Relaxed structures from a DFT study of Zn on Hf's site near the interface of amorphous HfO2 on amorphous InGa3Zn2O8

They can include metastable forms and reference structures, such as a clean host or a free molecule. Learned potentials proposed many of the starting structures, and made any amorphous part.

A periodic cell (Ga30Hf39In10O160Zn21), relaxed in HSE06:
260
Lattice="11 0 0 0 11 0 0 0 25.96" pbc="T T T"
Ga 0.818 4.833 0.151
O 0.586 1.311 0.391
Ga 1.79 9.311 0.553
O 4.483 5.73 0.7
O 0.592 7.934 0.697
O 4.29 10.96 0.661
O 10.209 5.819 0.899
O 3.449 8.439 0.901
Zn 4.725 1.873 0.996
In 9.711 2.415 1.102
O 7.647 9.939 1.316
O 1.79 5.472 1.64
Zn 7.242 0.833 1.717
O 7.188 5.853 1.668
Zn 7.069 7.95 1.813
In 9.721 9.823 1.862
O 0.954 10.301 1.915
Ga 1.357 1.256 2.138
O 6.191 2.593 2.134
Zn 5.712 4.561 2.076
Ga 4.486 9.752 2.099
O 3.11 1.994 2.17
Ga 0.469 6.743 2.216
O 9.057 7.793 2.333
O 0.554 2.995 2.391
In 3.431 6.748 2.436
O 9.302 0.845 2.493
O 8.85 3.687 2.539
Ga 8.873 5.561 2.534
Zn 2.601 3.822 2.668
O 5.212 8.056 2.848
O 5.743 0.029 3.015
O 1.665 7.826 3.108
O 4.215 4.9 3.327
O 3.281 10.148 3.427
O 10.572 5.749 3.507
Zn 7.528 2.824 3.637
Zn 4.01 0.978 3.699
Ga 1.454 9.626 3.717
Ga 0.172 4.046 3.89
O 10.274 9.637 4.003
O 1.145 0.717 4.055
O 8.172 6.037 4.282
In 10.072 0.783 4.537
O 1.905 4.281 4.53
In 9.058 7.93 4.498
Ga 6.746 10.639 4.489
O 7.105 8.868 4.645
Ga 5.46 7.843 4.695
O 3.489 6.895 4.838
O 8.013 0.973 4.953
O 10.267 2.942 5.041
O 6.558 3.594 5.046
Ga 3.476 5.045 5.13
O 3.668 1.923 5.274
Ga 7.247 5.165 5.586
O 1.61 9.286 5.569
O 5.928 6.424 5.722
O 5.894 0.216 6.002
In 1.9 1.181 6.02
Ga 2.788 8.03 6.091
Zn 5.066 2.872 6.155
O 4.596 8.685 6.296
O 9.766 7.865 6.441
O 10.834 0.323 6.585
Zn 0.02 9.314 6.707
Ga 7.465 1.089 6.807
Ga 10.493 3.381 6.81
O 4.075 4.516 6.801
Ga 4.775 10.344 7.126
O 10.635 5.135 7.231
O 1.104 2.618 7.314
O 8.028 5.116 7.28
Zn 5.726 7.265 7.401
O 3.066 10.974 7.381
O 6.334 2.339 7.538
O 9.141 2.33 7.585
Ga 9.187 6.557 7.604
O 2.129 7.416 7.683
O 8.376 10.724 7.743
Ga 9.922 0.681 8.246
Zn 1.022 5.882 8.219
O 7.465 7.614 8.227
O 0.503 9.75 8.648
O 5.821 10.31 8.611
Ga 4.31 4.667 8.718
In 7.726 3.529 8.794
Ga 7.534 9.393 8.845
O 4.635 6.685 8.87
Ga 2.263 10.323 8.909
Zn 1.935 2.588 8.969
Zn 5.549 1.523 9.197
O 3.886 2.876 9.16
O 10.298 6.821 9.178
Ga 2.946 7.401 9.412
O 6.081 4.65 9.491
O 2.51 5.459 9.53
O 3.527 9.18 9.6
O 7.393 1.708 9.795
O 2.025 0.759 9.976
Ga 10.823 8.634 9.984
O 9.047 9.209 10.039
O 10.043 1.023 10.081
In 6.401 6.629 10.166
O 8.998 4.066 10.516
O 6.548 8.838 10.515
Ga 9.693 5.805 10.65
O 1.436 7.769 10.586
Ga 4.962 9.886 10.658
O 4.904 0.71 10.794
O 1.421 3.163 10.753
Ga 8.379 0.942 11.067
O 8.247 6.746 11.144
Zn 0.592 0.318 11.166
In 3.392 2.019 11.235
Ga 2.062 4.907 11.313
O 0.18 5.277 11.581
Ga 8.113 8.71 11.652
O 3.662 4.031 11.793
O 0.115 9.523 11.815
In 10.615 3.09 11.858
O 5.173 6.659 11.854
Zn 7.9 3.926 12.285
O 8.242 10.541 12.268
O 4.647 9.407 12.394
Ga 1.141 8.008 12.481
O 7.98 1.994 12.558
Ga 4.857 5.079 12.618
O 10.934 1.25 12.777
O 2.156 6.276 12.826
O 2.797 0.893 12.866
Zn 5.765 8.049 13.181
O 6.369 4.303 13.264
O 10.616 7.306 13.325
O 7.67 8.133 13.33
Zn 10.066 10.424 13.345
O 9.528 4.286 13.365
O 1.133 3.516 13.521
Zn 3.482 10.181 13.594
Hf 0.257 5.409 13.78
O 2.109 8.622 14.019
Hf 7.388 0.916 14.197
Hf 1.556 1.677 14.198
O 4.284 5.288 14.43
Zn 8.935 7.356 14.541
Hf 3.154 6.957 14.721
O 5.729 2.072 14.863
O 0.365 10.731 14.91
O 8.776 10.698 14.916
O 4.915 7.967 14.951
Hf 5.645 4.041 15.223
O 8.515 2.195 15.321
Zn 8.93 4.128 15.337
O 1.624 5.707 15.335
O 5.957 10.633 15.275
O 3.068 10.739 15.434
O 3.098 2.494 15.47
O 10.003 5.814 15.458
O 0.612 1.917 15.983
O 7.238 4.984 15.973
Hf 9.888 0.899 16.145
O 7.888 7.923 16.136
Hf 1.453 9.498 16.117
Hf 4.532 0.968 16.16
Hf 6.113 8.909 16.402
O 2.671 7.806 16.568
O 10.875 8.055 16.64
Hf 0.476 6.088 16.94
O 10.954 4.032 16.997
Hf 1.897 3.046 17.113
O 5.169 4.034 17.166
O 10.105 10.394 17.535
O 5.389 7.28 17.594
O 5.909 1.271 17.659
Hf 9.075 8.543 17.688
Hf 6.678 5.728 17.845
O 3.433 1.847 17.904
O 7.423 9.743 17.907
O 4.842 9.819 17.858
O 2.066 10.168 17.856
O 9.454 1.793 17.954
O 2.093 4.914 17.989
O 8.312 4.261 18.415
Hf 3.562 8.191 18.422
O 8.182 6.887 18.641
O 1.01 2.038 18.693
Hf 10.283 3.526 18.822
Hf 5.217 2.87 18.865
O 10.707 5.752 18.856
O 1.577 7.631 19.028
Hf 6.314 10.963 19.224
Hf 9.923 0.39 19.319
Hf 2.588 0.542 19.334
O 5.896 4.862 19.458
O 10.035 8.455 19.541
O 3.729 6.549 19.681
O 8.593 4.505 19.812
O 6.844 2.146 19.885
Hf 1.708 5.72 19.866
O 4.562 0.947 20.011
O 3.184 9.512 20.094
O 0.688 10.837 20.149
O 8.232 10.818 20.179
Hf 9.427 6.51 20.328
O 4.072 3.435 20.446
O 0.618 3.998 20.409
O 9.792 2.106 20.512
Hf 0.878 8.818 20.538
O 6.073 9.692 20.925
Hf 4.63 5.323 21.145
O 2.312 1.59 21.181
O 0.315 6.836 21.255
Hf 7.616 3.24 21.38
O 8.087 7.624 21.37
Hf 0.518 2.314 21.541
O 2.567 5.594 21.711
Hf 8.024 9.583 21.834
Hf 4.303 9.051 21.862
O 10.199 9.52 21.91
Hf 4.162 2.009 22.019
O 6.521 4.851 21.956
O 5.246 7.16 22.008
O 9.032 5.26 22.093
O 2.233 8.439 22.129
O 6.199 2.164 22.523
O 4.199 10.954 22.532
O 4.16 3.963 22.901
Hf 7.126 6.599 22.864
O 8.652 2.706 23.032
Hf 1.595 6.752 23.054
O 0.376 0.911 23.238
O 0.433 3.445 23.154
O 7.154 8.634 23.496
O 8.602 10.7 23.507
Hf 10.592 10.143 23.738
Hf 9.587 4.367 23.86
O 0.248 8.191 23.911
O 3.124 1.688 24.032
O 4.249 8.909 24.008
Hf 7.066 2.167 24.444
O 5.781 5.942 24.449
O 3.081 6.355 24.374
O 0.275 5.767 24.459
O 8.574 6.363 24.456
Hf 3.887 10.843 24.569
O 6.042 0.274 24.685
Hf 1.221 2.154 24.671
Hf 4.093 4.462 24.786
O 1.904 10.269 24.97
O 7.98 3.895 25.078
Hf 7.442 9.907 25.156
Hf 4.612 7.434 25.346
O 5.362 2.983 25.404
Hf 10.155 7.334 25.355
O 10.621 3.472 25.517
O 2.282 3.805 25.455
O 9.546 9.346 25.512
Zn 7.208 5.495 25.764
O 8.181 1.252 25.907
O 6.307 8.302 25.955

A periodic cell (Ga30Hf39In10O160Zn21, charge -1, net moment 1 μB), relaxed in HSE06:
260
Lattice="11 0 0 0 11 0 0 0 25.96" pbc="T T T"
O 6.293 8.349 0.004
Ga 0.845 4.848 0.159
O 0.609 1.329 0.383
Ga 1.804 9.337 0.554
O 4.502 5.747 0.717
O 4.297 10.973 0.662
O 0.556 8.007 0.768
O 10.248 5.837 0.928
O 3.45 8.449 0.905
Zn 4.745 1.883 0.981
In 9.728 2.424 1.096
O 7.678 9.953 1.313
O 1.814 5.491 1.649
Zn 7.264 0.843 1.703
O 7.187 5.852 1.701
Zn 7.076 7.958 1.795
In 9.749 9.817 1.848
O 0.992 10.335 1.928
Ga 1.378 1.271 2.131
O 6.207 2.599 2.135
Zn 5.713 4.564 2.082
Ga 4.497 9.76 2.092
O 3.131 2.006 2.171
Ga 0.494 6.754 2.238
O 9.039 7.79 2.346
O 0.576 3.006 2.395
In 3.455 6.755 2.435
O 9.329 0.851 2.486
O 8.881 3.704 2.543
Ga 8.889 5.584 2.538
Zn 2.609 3.831 2.672
O 5.222 8.065 2.852
O 5.761 0.035 3.003
O 1.694 7.834 3.128
O 4.222 4.897 3.339
O 3.31 10.154 3.44
O 10.591 5.766 3.528
Zn 7.548 2.841 3.626
Zn 4.03 0.99 3.694
Ga 1.48 9.639 3.719
Ga 0.171 4.051 3.892
O 10.286 9.636 3.992
O 1.159 0.727 4.065
O 8.195 6.032 4.303
In 10.082 0.78 4.529
O 1.906 4.278 4.539
In 9.06 7.936 4.502
Ga 6.754 10.642 4.479
Ga 5.466 7.848 4.697
O 7.109 8.872 4.659
O 3.495 6.891 4.845
O 8.023 0.967 4.951
O 10.266 2.939 5.036
O 6.575 3.588 5.048
Ga 3.476 5.044 5.133
O 3.677 1.927 5.273
Ga 7.252 5.163 5.59
O 1.615 9.293 5.571
O 5.932 6.422 5.717
O 5.89 0.218 5.988
In 1.906 1.19 6.021
Ga 2.785 8.027 6.088
Zn 5.074 2.876 6.151
O 4.594 8.683 6.296
O 9.761 7.869 6.447
O 10.831 0.322 6.587
Zn 0.022 9.313 6.706
Ga 7.463 1.087 6.8
Ga 10.484 3.377 6.806
O 4.08 4.515 6.801
Ga 4.771 10.347 7.114
O 10.625 5.134 7.213
O 1.1 2.624 7.309
O 8.018 5.111 7.291
Zn 5.707 7.252 7.398
O 3.063 10.977 7.382
O 6.329 2.332 7.537
O 9.133 2.326 7.583
Ga 9.174 6.557 7.604
O 2.118 7.41 7.676
O 8.367 10.716 7.733
Ga 9.911 0.672 8.243
Zn 1.005 5.877 8.213
O 7.447 7.61 8.217
O 0.5 9.735 8.645
O 5.813 10.312 8.6
Ga 4.289 4.652 8.721
In 7.712 3.518 8.802
Ga 7.518 9.387 8.837
O 4.615 6.675 8.867
Ga 2.256 10.317 8.906
Zn 1.911 2.578 8.975
Zn 5.535 1.507 9.193
O 3.867 2.86 9.151
O 10.282 6.803 9.177
Ga 2.928 7.392 9.41
O 6.06 4.639 9.487
O 2.487 5.446 9.518
O 3.517 9.17 9.598
O 7.381 1.688 9.789
O 2.005 0.748 9.975
Ga 10.809 8.624 9.981
O 9.03 9.189 10.02
O 10.03 1.002 10.075
In 6.38 6.62 10.161
O 8.969 4.05 10.517
O 6.529 8.831 10.507
Ga 9.668 5.785 10.649
O 1.42 7.753 10.578
O 1.387 3.152 10.749
Ga 4.944 9.877 10.67
O 4.881 0.7 10.789
Ga 8.366 0.924 11.064
O 8.225 6.736 11.13
Zn 0.577 0.302 11.174
In 3.369 2.01 11.237
Ga 2.026 4.901 11.306
O 0.149 5.26 11.582
Ga 8.099 8.694 11.645
O 3.63 4.027 11.763
O 5.152 6.654 11.845
O 0.09 9.5 11.804
In 10.594 3.074 11.882
O 8.238 10.513 12.249
Zn 7.867 3.904 12.303
O 4.63 9.404 12.403
Ga 1.11 7.985 12.48
O 7.955 1.968 12.555
Ga 4.818 5.074 12.6
O 10.914 1.229 12.777
O 2.122 6.262 12.811
O 2.773 0.883 12.861
O 6.293 4.229 13.229
Zn 5.748 8.038 13.183
O 10.585 7.282 13.329
O 7.653 8.11 13.321
Zn 10.037 10.418 13.349
O 9.492 4.269 13.366
O 1.11 3.493 13.527
Zn 3.447 10.165 13.604
Hf 0.231 5.386 13.792
O 2.081 8.613 13.999
Hf 7.339 0.924 14.209
Hf 1.548 1.651 14.227
O 4.224 5.281 14.399
Zn 8.912 7.329 14.547
Hf 3.124 6.967 14.72
O 5.674 2.051 14.88
O 4.901 7.95 14.944
O 0.337 10.72 14.905
O 8.733 10.703 14.908
Hf 5.559 4.03 15.211
O 8.464 2.199 15.327
O 1.595 5.721 15.328
O 5.926 10.613 15.252
Zn 8.846 4.134 15.366
O 3.003 10.744 15.43
O 3.051 2.473 15.513
O 9.979 5.765 15.466
O 7.135 5.064 15.836
O 0.554 1.92 15.976
Hf 9.848 0.895 16.14
O 7.901 7.911 16.14
Hf 4.507 0.917 16.188
Hf 1.392 9.487 16.162
Hf 6.116 8.893 16.395
O 2.666 7.825 16.557
O 10.861 8.013 16.65
Hf 0.452 6.035 16.958
O 10.946 4.005 17.06
Hf 1.834 2.986 17.179
O 5.174 4.046 17.168
O 10.161 10.368 17.497
O 5.917 1.27 17.645
O 5.405 7.289 17.591
Hf 9.076 8.521 17.713
Hf 6.723 5.692 17.82
O 4.823 9.846 17.785
O 3.44 1.837 17.931
O 7.427 9.74 17.892
O 2.068 10.136 17.88
O 9.427 1.76 17.952
O 8.284 4.231 17.958
O 2.101 4.887 17.971
Hf 3.588 8.177 18.404
O 0.995 1.872 18.699
O 8.188 6.876 18.653
Hf 5.224 2.863 18.848
Hf 10.088 3.562 18.842
O 10.709 5.778 18.877
O 1.616 7.607 19.033
Hf 6.372 10.992 19.223
Hf 10.027 0.378 19.292
Hf 2.618 0.506 19.355
O 5.982 4.809 19.468
O 10.063 8.467 19.541
O 3.769 6.507 19.653
O 6.865 2.106 19.854
Hf 1.727 5.687 19.854
O 4.592 0.949 20.017
O 8.759 4.507 20.103
O 3.259 9.481 20.082
O 8.302 10.809 20.139
O 0.745 10.787 20.205
O 0.649 3.964 20.345
O 4.107 3.445 20.446
Hf 9.417 6.483 20.379
O 9.824 2.063 20.495
Hf 0.89 8.777 20.533
O 6.105 9.739 20.921
Hf 4.676 5.342 21.14
O 2.334 1.597 21.177
Hf 7.599 3.27 21.304
O 0.339 6.813 21.262
O 8.041 7.667 21.32
Hf 0.537 2.333 21.508
O 2.596 5.596 21.704
Hf 8.053 9.609 21.809
Hf 4.341 9.052 21.852
O 10.207 9.493 21.928
Hf 4.183 2.013 22.009
O 6.572 4.888 21.975
O 5.266 7.179 22.004
O 2.262 8.433 22.126
O 9.07 5.581 22.35
O 6.198 2.156 22.523
O 4.209 10.96 22.532
O 4.187 3.975 22.897
Hf 7.199 6.638 22.901
O 8.656 2.802 22.968
Hf 1.611 6.756 23.044
O 0.429 3.465 23.139
O 0.392 0.928 23.238
O 7.184 8.672 23.493
O 8.623 10.742 23.5
Hf 10.611 10.157 23.733
Hf 9.609 4.391 23.879
O 0.288 8.207 23.933
O 3.14 1.703 24.035
O 4.266 8.921 24.01
Hf 7.082 2.194 24.413
O 3.089 6.361 24.383
O 0.293 5.788 24.485
O 5.783 5.957 24.457
O 8.518 6.482 24.635
Hf 3.905 10.855 24.56
O 6.06 0.299 24.694
Hf 1.236 2.174 24.657
Hf 4.114 4.479 24.771
O 1.925 10.284 24.971
O 7.998 3.916 25.075
Hf 7.468 9.932 25.145
Hf 4.622 7.448 25.34
O 5.388 3.001 25.4
Hf 10.181 7.355 25.372
O 10.646 3.493 25.53
O 2.303 3.821 25.454
O 9.574 9.387 25.51
Zn 7.2 5.5 25.792
O 8.199 1.284 25.897

A periodic cell (Ga30Hf39In10O160Zn21, charge -1, net moment 1 μB), relaxed in HSE06:
260
Lattice="11 0 0 0 11 0 0 0 25.96" pbc="T T T"
O 6.248 8.423 0.015
Ga 0.853 4.864 0.144
O 0.636 1.352 0.379
Ga 1.788 9.372 0.556
O 4.5 5.767 0.727
O 4.293 10.99 0.658
O 0.461 8.116 0.847
O 10.268 5.859 0.912
O 3.419 8.47 0.906
Zn 4.766 1.895 0.982
In 9.756 2.444 1.099
O 7.718 9.972 1.287
O 1.815 5.521 1.632
Zn 7.298 0.855 1.694
O 7.173 5.855 1.703
Zn 7.067 7.977 1.774
In 9.779 9.802 1.829
O 1.032 10.382 1.944
Ga 1.397 1.293 2.136
O 6.222 2.612 2.13
Zn 5.707 4.573 2.08
Ga 4.497 9.777 2.088
O 3.147 2.028 2.172
Ga 0.498 6.773 2.242
O 0.585 3.026 2.389
In 3.457 6.766 2.445
O 8.995 7.776 2.359
O 9.348 0.859 2.472
O 8.899 3.733 2.539
Ga 8.877 5.62 2.546
Zn 2.603 3.849 2.671
O 5.213 8.078 2.85
O 5.773 0.046 2.982
O 1.708 7.848 3.129
O 4.215 4.903 3.343
O 10.588 5.789 3.522
O 3.33 10.169 3.459
Zn 7.56 2.869 3.618
Zn 4.044 1.008 3.696
Ga 1.498 9.656 3.721
Ga 0.149 4.066 3.885
O 10.283 9.634 3.971
O 1.159 0.746 4.076
O 8.196 6.031 4.323
In 10.076 0.778 4.517
O 1.886 4.292 4.533
In 9.039 7.949 4.505
Ga 6.745 10.652 4.473
Ga 5.452 7.859 4.699
O 7.092 8.882 4.665
O 3.483 6.893 4.848
O 8.017 0.968 4.947
O 10.241 2.948 5.022
O 6.574 3.588 5.048
Ga 3.458 5.046 5.134
O 3.668 1.956 5.264
Ga 7.234 5.168 5.597
O 1.599 9.291 5.569
O 5.917 6.43 5.717
O 5.869 0.228 5.975
In 1.898 1.224 6.016
Zn 5.064 2.893 6.149
Ga 2.764 8.023 6.089
O 4.571 8.685 6.299
O 9.732 7.88 6.451
O 10.809 0.323 6.579
Zn 0.005 9.315 6.698
Ga 7.445 1.1 6.793
Ga 10.441 3.383 6.795
O 4.059 4.524 6.802
Ga 4.748 10.355 7.1
O 10.582 5.141 7.201
O 1.066 2.643 7.293
O 7.981 5.114 7.306
Zn 5.667 7.244 7.405
O 3.038 10.988 7.37
O 6.3 2.332 7.537
O 9.098 2.324 7.576
Ga 9.136 6.565 7.602
O 2.078 7.409 7.671
O 8.331 10.717 7.73
Ga 9.883 0.663 8.226
Zn 0.964 5.872 8.203
O 7.413 7.612 8.215
O 0.461 9.739 8.643
O 5.777 10.312 8.596
Ga 4.244 4.651 8.726
In 7.675 3.522 8.814
Ga 7.483 9.388 8.836
O 4.569 6.672 8.875
Ga 2.222 10.32 8.886
Zn 1.846 2.596 8.974
O 3.814 2.855 9.139
Zn 5.497 1.499 9.184
O 10.241 6.811 9.175
Ga 2.875 7.388 9.412
O 6.013 4.637 9.486
O 2.427 5.45 9.524
O 3.472 9.166 9.58
O 7.331 1.699 9.794
O 1.967 0.75 9.959
Ga 10.762 8.626 9.977
O 8.99 9.201 10.039
O 9.992 0.985 10.055
In 6.345 6.613 10.162
O 8.923 4.067 10.527
O 6.485 8.82 10.499
Ga 9.624 5.796 10.649
O 1.367 7.772 10.586
O 1.281 3.151 10.728
Ga 4.902 9.864 10.651
O 4.841 0.686 10.783
Ga 8.337 0.927 11.042
O 8.185 6.75 11.141
Zn 0.539 0.31 11.153
In 3.325 1.998 11.209
Ga 1.937 4.88 11.312
O 0.086 5.287 11.609
O 3.551 4.013 11.725
Ga 8.041 8.709 11.658
O 0.047 9.507 11.837
In 10.495 3.082 11.901
O 5.14 6.612 11.861
O 8.133 10.539 12.243
Zn 7.851 3.942 12.387
O 4.564 9.349 12.371
O 8.082 1.999 12.541
Ga 1.061 7.971 12.492
Ga 4.77 5.017 12.563
O 2.737 0.881 12.847
O 10.899 1.228 12.765
O 2.088 6.273 12.804
O 6.184 4.075 13.168
Zn 5.708 8.014 13.181
O 7.614 8.117 13.338
Zn 10.045 10.435 13.336
O 9.452 4.297 13.441
O 10.553 7.279 13.386
O 1.104 3.524 13.452
Zn 3.415 10.165 13.558
Hf 0.17 5.37 13.843
O 2.036 8.6 14.02
Hf 7.374 0.91 14.163
Hf 1.513 1.706 14.182
O 4.162 5.204 14.362
Zn 8.901 7.331 14.554
Hf 3.095 6.903 14.666
O 8.804 10.707 14.85
O 5.693 1.977 14.888
O 4.859 7.891 14.941
O 0.416 10.832 14.964
Hf 5.515 3.981 15.185
O 6.024 10.539 15.22
O 8.441 2.187 15.317
O 1.595 5.67 15.323
O 3.102 10.622 15.424
O 3.043 2.357 15.501
Zn 8.756 4.179 15.64
O 10.05 5.754 15.586
O 6.992 5.164 15.689
O 0.457 2.14 15.887
Hf 9.858 0.941 16.109
Hf 1.462 9.486 16.095
Hf 4.61 0.768 16.198
O 7.945 7.876 16.162
Hf 6.118 8.806 16.366
O 2.573 7.669 16.561
O 10.869 8.109 16.635
Hf 0.588 6.237 16.977
Hf 1.907 2.833 17.163
O 5.221 3.984 17.17
O 0.296 4.114 17.263
O 10.051 10.409 17.485
O 5.433 7.239 17.599
O 4.757 9.804 17.603
O 6.007 1.201 17.651
O 8.468 4.323 17.657
Hf 9.057 8.532 17.747
Hf 6.843 5.603 17.787
O 3.537 1.762 17.927
O 9.524 1.851 17.915
O 7.373 9.665 17.927
O 2.099 10.027 17.871
O 2.148 4.823 17.971
Hf 3.618 8.116 18.354
O 1.091 1.615 18.573
O 8.192 6.87 18.7
Hf 5.287 2.805 18.835
Hf 9.97 3.676 18.829
O 10.72 5.819 18.877
O 1.638 7.557 19.014
Hf 10.167 0.437 19.232
Hf 6.504 0.009 19.265
Hf 2.714 0.409 19.335
O 6.136 4.702 19.477
O 10.097 8.451 19.546
O 3.769 6.372 19.583
O 6.962 2.087 19.83
Hf 1.734 5.662 19.913
O 4.68 0.922 20.017
O 3.391 9.41 20.034
O 8.427 10.811 20.109
O 0.821 10.741 20.22
O 0.755 3.904 20.262
O 8.867 4.537 20.285
O 9.915 2.083 20.437
O 4.182 3.427 20.438
Hf 9.424 6.515 20.415
Hf 0.896 8.751 20.525
O 6.181 9.779 20.931
O 2.389 1.574 21.114
Hf 4.707 5.329 21.133
Hf 7.559 3.329 21.284
O 0.371 6.78 21.281
O 8.054 7.704 21.338
Hf 0.598 2.324 21.477
O 2.637 5.613 21.726
Hf 4.404 9.061 21.844
Hf 8.119 9.646 21.803
Hf 4.209 2.007 22.004
O 6.586 4.944 22.009
O 5.269 7.194 21.961
O 10.27 9.454 21.953
O 2.294 8.444 22.093
O 6.21 2.177 22.517
O 9.084 5.728 22.506
O 4.247 10.968 22.532
O 8.674 2.821 22.905
O 4.204 3.982 22.89
Hf 7.21 6.706 22.948
O 0.477 3.473 23.101
Hf 1.639 6.792 23.062
O 0.431 0.946 23.22
O 7.128 8.757 23.454
O 8.676 10.76 23.489
Hf 10.673 10.168 23.744
Hf 9.671 4.349 23.817
O 3.167 1.709 24.022
O 0.369 8.23 23.982
O 4.251 8.924 24.006
Hf 7.096 2.241 24.406
O 3.087 6.37 24.402
O 0.289 5.803 24.473
O 5.77 5.994 24.463
Hf 3.929 10.86 24.558
O 6.087 0.335 24.703
Hf 1.267 2.178 24.653
Hf 4.131 4.502 24.763
O 8.414 6.745 24.754
O 8.02 3.999 24.992
O 1.923 10.317 24.966
Hf 7.494 9.95 25.122
O 5.413 3.034 25.401
O 2.317 3.837 25.442
Hf 10.186 7.371 25.373
Hf 4.61 7.472 25.363
O 10.664 3.501 25.509
O 9.607 9.438 25.487
Zn 7.222 5.54 25.791
O 8.219 1.362 25.89
